Formula & Case & Method & Remark & Initial-state contribution to the O 1s binding energy shift from the average over O atoms in the defect-free film [eV] & Initial-state ΔBE(O 1s) vs. the same atom without the defect [eV] \\
\hline
amorphous InGaZnO4 & O atom (bonded to 2 In, 1 Ga and 1 Zn; 2.93 Å from the defect) at an O vacancy holding two H (charge 0; as two H on metals; the missing O was bonded to 2 In and 1 Zn; nearest metals In at 2.0 Å, In at 2.4 Å, Zn at 3.2 Å, Ga at 3.3 Å and Ga at 3.6 Å) & r²SCAN & not checked against measurements; a learned potential made the glass; with the core hole its sign may differ & 0.40 & 0.24 \\